First-principles data

Q: What does PBE plus HSE06's difference at one k-point, with HSE06 band edges give for the Te defect in 6e14 cm⁻³ doped Si of thickness 3 µm?
A: The last level's depth under the conduction edge is 0.210 eV.